SiGe (space group F-43m) doped with 2.2×10²⁰ cm⁻³ B occupying 0.926% of the Si sublattice, ordered alloy, periodic array of neutral dopants, at the undoped r2SCAN lattice, no spin-orbit coupling by r²SCAN (remark: the same calculation in HSE06 missed its lab check) => computed Δ(EC − EV) of the pristine host with the same density p of jellium-compensated holes 0.005 eV, hole effective mass from the plasma frequency (undoped host in jellium, same p) 0.288 m_e, unscreened plasma energy Ep of the host crystal with the same hole density compensated by jellium instead of dopant ions 1.02 eV
monoclinic (P21/c) Hf0.5Zr0.5O2 with Gd on 12.5% of the cation sites and compensating vacancies on 3.12% of the O sites, clamped to the polar phase's (001) plane at 0% biaxial strain, in its own lowest orientation, one quasi-random Hf14Zr14Gd4O62 cell by r2SCAN+rVV10 => Z*(Gd), mean 3.99 e, Z*(Hf), mean 5.12 e, Z*(Zr), mean 5.19 e, Z*(O), mean -2.59 e
neutral Si atom interacting with a neutral Zn atom in vacuum, lowest electronic state found, relative to the separate atoms by scalar-relativistic LDA (remark: not checked against measurements) => energy relative to the separated atoms at R = 1.8 Å 0.363 eV, energy relative to the separated atoms at R = 2 Å -0.950 eV, energy relative to the separated atoms at R = 2.2 Å -1.358 eV
the gas-phase reaction TaCl5(thf) → TaCl5 + THF, thf: tetrahydrofuran by ωB97M-V//PBE0-D3(BJ) (remark: not checked against measurements) => bond dissociation enthalpy (BDE) at 298 K 106.4 kJ/mol, reaction free energy at 298 K and 1 bar 54 kJ/mol, reaction free energy at 500 K and 1 bar 18 kJ/mol, reaction free energy at 700 K and 1 bar -16 kJ/mol
Cu in place of one Si atom 0.4 Å below the Sc-terminated ScSi(010) surface, axes c < a < b by RPBE on rescaled rev-vdW-DF2 geometries (remark: the same calculation in rev-vdW-DF2 missed its lab check on pure metals) => substitutional energy of Cu at the Si site (μ_Cu and μ_Si from the pure solids) 0.95 eV
near-interface Ga dangling bond with three As back-bonds at Al₂O₃/In₀.₅Ga₀.₅As(110), 1.1 Å into the In0.5Ga0.5As from interface 1, the upper (110) face of In0.5Ga0.5As against Al2O3 by HSE06 (remark: one site in one model; one charge is only metastable; a charge may be bound only by the small cell; this method failed its lab check on Si and SiC) => trap energy ET − EV for the +1/-1 transition, with respect to the In₀.₅Ga₀.₅As valence band 0.93 eV, CTL (+1/-1) depth below the In₀.₅Ga₀.₅As CBM -0.41 eV, thermodynamic charge-state transition energy (+1/-1) measured from the valence band top of amorphous Al₂O₃ 5.02 eV, E_CBM(a-Al₂O₃) − ε(+1/-1) 0.41 eV, trap energy ET − EV for the 0/-1 transition, with respect to the In₀.₅Ga₀.₅As valence band 0.83 eV, CTL (0/-1) depth below the In₀.₅Ga₀.₅As CBM -0.31 eV
zinc-blende GaAs [F-43m], Ba on Ga's site by DD-RSH-CAM (remark: not converged with the cell's size; spin-orbit coupling matters here, and is left out; this method missed its lab check) => (+/0) level relative to the valence band maximum 0.37 eV, (+/0) level's depth below the conduction band minimum 1.21 eV
gas-phase dissociative ionization e⁻ + ZnMe(StBu) → Zn(StBu)⁺ + CH3 + 2 e⁻ by r2SCAN-D4//ωB97X-D3(BJ) (remark: not checked against measurements) => thermodynamic threshold energy at 0 K 10.49 eV
freestanding (101)-oriented tetragonal Hf₀.₅Zr₀.₅O₂ (P42/nmc) thin film with a thickness of 6 cation layers, indexed on a 3.6 × 3.6 × 5.2 Å cell, Hf and Zr in alternate planes, bare, doped with 2 Gd for Hf and 1 O vacancy per 45 Å² cell, dopants in the second cation layer by one-shot HSE06 on r2SCAN+rVV10 orbitals and geometries (remark: not checked against measurements; the k-mesh can miss a band edge; 4f levels left out) => ionization energy (IE) on the side nearer the dopant atoms 6.71 eV, VBM depth below the far-side vacuum level 7.89 eV, dopant-side electron affinity 1.54 eV, χ (surface far from the dopants) 2.72 eV, computed electronic band gap (counting any surface states) 5.17 eV
the gas-phase dissociation Si(OH)⁺ → Si⁺ + OH by ωB97M-V//ωB97X-D3(BJ) (remark: not checked against measurements) => dissociation energy (T = 0 K) 6.57 eV
rock salt ZnO with Mg on 16.7% of the cation sites, stress-free, one quasi-random Zn40Mg8O48 cell by r2SCAN+rVV10 (remark: not checked against measurements) => lattice constant a 4.245 Å
F⁺ fragment ion production via e⁻ + CH₂FCHF → CH₂FCH + F⁺ + 2e⁻ in the gas phase, parent molecule: 1,2-difluoroethyl radical by CCSD(T)//ωB97X-D3(BJ) (remark: not checked against measurements; a ground state's spin is unsure) => thermodynamic threshold energy at 0 K 22.49 eV
B(OH)₂⁻ + OH channel of dissociative attachment to B(OH)₃ in the gas phase by PBE0-D3(BJ)//ωB97X-D3(BJ) (remark: not checked against measurements) => thermodynamic threshold energy at 0 K 5.78 eV
Si (elemental silicon), H interstitial defect paired with a substitutional Te atom, charge +1, C3v symmetry, local vibrational mode: the highest of 2, mainly a stretch of Si-H by RPBE at r2SCAN's lattice => harmonic mode frequency ω (64-site supercell, Brillouin zone sampled at one point) 1814 cm^-1
freestanding (1̄11)-oriented monoclinic Hf₀.₅Zr₀.₅O₂ (P21/c) thin film with a thickness of 2 cation layers, Hf and Zr in alternate planes, with 4 × (O replaced by 2 F) on each face per 44 Å² cell by r2SCAN+rVV10 (remark: not checked against measurements; it may have no barrier to the lower form; only metastable; the k-mesh can miss a band edge) => ionisation energy I measured to the upper of the slab's two vacuum levels 10.13 eV, ionization energy (IE) on the side with the lower vacuum energy 9.58 eV, electron affinity (E_vac − EC), higher-E_vac face 5.14 eV, electron affinity (E_vac − EC), lower-E_vac surface 4.59 eV, computed electronic band gap (counting any surface states) 4.99 eV
β-trisilicon tetranitride, Sn at the Si position, neutral, 1e20 defects/cm³ by r2SCAN + T-matrix and Boltzmann transport (remark: this method missed its lab check; this method makes the pure crystal's conductivity far too high) => average mass-only phonon-defect scattering rate at 2 THz 1.8 ns⁻¹, average mass-only phonon-defect scattering rate at 3 THz 17 ns⁻¹, average mass-only phonon-defect scattering rate at 4 THz 68 ns⁻¹, average mass-only phonon-defect scattering rate at 6 THz 190 ns⁻¹, average mass-only phonon-defect scattering rate at 8 THz 90 ns⁻¹, average mass-only phonon-defect scattering rate at 12 THz 66 ns⁻¹
an interstitial O2 molecule in amorphous In-Zn oxide (In:Zn = 1:5), at a site beside a void where it rests at charge 0 as a triplet O2 molecule, with O bonded to no metal, and O bonded to Zn at 2.27 Å, Fermi level at the conduction band minimum, against O2 gas by HSE06 (relaxed in HSE06) (remark: a learned potential made the glass; not checked against measurements, and a related check on crystals missed; without dispersion; one site in one model) => E^f (q = 0) 1.69 eV, E^f (q = -1) 0.81 eV, E^f (q = -2) -0.17 eV
gaseous Mo(NtBu)2Br2, name: dibromobis(tert-butylimido)molybdenum by ωB97X-D3(BJ) => Hirshfeld partial charge on molybdenum 0.64 e, Hirshfeld charge on each tert-butylimido ligand -0.10 e, Hirshfeld net atomic charge on each bromine -0.22 e
Ni₂SnP [Pnma, No. 62], r2SCAN structure, axes b < c < a by r2SCAN + SOC => Sharvin conductance per unit area through the (111) plane 0.565 ×10¹⁵ S/m²
wurtzite beryllium monoxide, Ge at the Be position, neutral, 1e20 defects/cm³, averaged over directions by HSE06 (partly with r2SCAN force constants) + T-matrix and Boltzmann transport (remark: the same calculation in r2SCAN missed its lab check) => loss of lattice thermal conductivity (LTC) at 300 K 67 %, 1/κ_defective − 1/κ_pristine at 300 K 5.4 m K/kW
reaction Rh(cod)(Cp)* → Rh(cyclo[CH2CH2CHCHCH2CHCHCH])(Cp)* + H* on Rh(111) precovered with 5.1 H per nm², 1.57 nm² cell, cod: 1,5-cyclooctadiene by harmonic transition-state theory on rev-vdW-DF2 (remark: this method missed its lab check on clean surfaces' barriers; may be too fast, as any rise to the separated fragments isn't counted) => log10 k_fwd (s⁻¹) at 200 °C 6.1, log10 k_fwd (s⁻¹) at 300 °C 7.4, log10 k_fwd (s⁻¹) at 400 °C 8.4
the gas-phase reaction Sb(NEt2)3 → SbH(NEt2)2 + EtN=CHMe by ωB97M(2)//PBE0-D3(BJ) (remark: not checked against measurements) => enthalpy of reaction at 298 K 90.7 kJ/mol
Ti₅Si₃ (pentatitanium trisilicide) [P6₃/mcm, No. 193], (101̄0) facet, outer planes as cut: Ti2/Ti2/Si2/Si2 at depths of 0.0/0.5/0.9/2.3 Å by optB88-vdW//rev-vdW-DF2 (remark: not checked against measurements) => surface energy γ (at mid-range chemical potentials) 2.49 J/m²
unimolecular decomposition of CoCl₂(AsH₃)(g) to CoCl(AsH₃)(g) and Cl(g) by ωB97M-V//ωB97X-D3(BJ) (remark: not checked against measurements) => bond dissociation energy at 0 K 3.53 eV
W (wolfram) [Im3̄m, No. 229], C–vacancy complex, C next to 5 W by r²SCAN => QTAIM atomic charge q(C) -1.42 e, C Bader volume 10.6 Å3
(101) facet of anatase TiO₂, fluorinated with 10.3 F per nm², ligand transfer F* + SiCl2(CH3)2 → Cl* + SiFCl(CH3)2, which hands Cl to a top Ti atom (originally bonded to 4 O and 2 F), 1.16 nm² cell by rev-vdW-DF2//r2SCAN+rVV10 (remark: not checked against measurements) => pre-reaction adsorption energy, negative for a bound state -0.30 eV, ΔE_rxn (separated reactants → separated products) -0.24 eV, E(adsorbed products) − E(separated reactants) 0.28 eV
zinc-blende SiGe [F4̄3m, No. 216], vacant Si site, an ordered alloy, charge +1, spin 1/2, about C3v symmetry, nucleus: Si with 4 Ge at 2.40 to 2.41 Å, 9.82 Å from the atom with the most spin, mean of 3 alike by r2SCAN on HSE06 geometries (remark: sensitive to the k-mesh; rough, as it's sensitive to the k-mesh; the isotropic part lacks core polarization) => Si-29 contact hyperfine constant -3.26 MHz, ²⁹Si dipolar hyperfine coupling T (A∥ = a_iso + 2T) -0.92 MHz
gas-phase reaction Hf(CH3)2Cp2 + Si(O)(OSiH3)2 → Hf(OSi(OSiH3)2(cyclo[CHCHCHCHCH]))(CH3)2Cp, second reactant: a molecular model of a silanone, which is an Si=O; surface modeled: silica by r2SCAN-D4//ωB97X-D3(BJ) (remark: not checked against measurements) => H(TS) − H(separated reactants) at 298 K on the singlet (S = 0) surface -13.3 kJ/mol
zinc-blende carborundum, W at the Si position, charge +2, no free-carrier scattering by HSE06 (partly with r2SCAN force constants) + T-matrix and Boltzmann transport (remark: the same calculation in r2SCAN missed its lab check on dopants that give free carriers; the defect's scattering is probably a little low; from a small supercell, whose images affect the defect strongly) => lattice contribution to the thermal conductivity at 300 K with 1 × 10¹⁷ defects per cm³ 533 W/mK, lattice thermal conductivity κL (300 K, 1e18 defects/cm³) 488 W/mK, lattice thermal conductivity κl (300 K, 1e19 defects/cm³) 362 W/mK, lattice thermal conductivity at 300 K for a defect concentration of 1 × 10²⁰ cm⁻³ 159 W/mK
the reaction Ir(EtCp)(cod)* → Ir(EtCp)* + cod* on Al/Ir-terminated IrAl(110), cod: 1,5-cyclooctadiene by harmonic transition-state theory on optB88-vdW//rev-vdW-DF2 (remark: the same calculation in rev-vdW-DF2 missed its lab check on barriers; the path may rise further; only an estimate, as no saddle converged) => log10 k_fwd (s⁻¹) at 200 °C -1.1, log10 k_fwd (s⁻¹) at 300 °C 1.2, log10 k_fwd (s⁻¹) at 400 °C 2.8, common logarithm of the rate constant of the back reaction in s⁻¹ per site, at 300 °C and unit coverages -12.3, base-10 logarithm of the reactive sticking coefficient at 300 °C -7.0
freestanding (112)-oriented tetragonal HfO₂ (P42/nmc) thin film with a thickness of 8 cation layers, indexed on a 3.6 × 3.6 × 5.2 Å cell, at +1.5% biaxial strain, bare by PBEsol on r2SCAN+rVV10 geometries (remark: not checked against measurements) => excess energy of the equally strained parent bulk over the zero-strain bulk monoclinic polymorph (P21/c) 147.5 meV per cation
α-quartz silicon(IV) oxide, Pt interstitial defect, charge +1, spin 1/2, about C2 symmetry, nucleus: O with 2 Si at 1.67 Å and 1 Pt at 2.05 Å, 2.05 Å from the atom with the most spin, mean of 2 alike by r2SCAN on HSE06 geometries => ¹⁷O NQCC 5.85 MHz, site spin magnetisation (Voronoi-cell integration) 0.020 electrons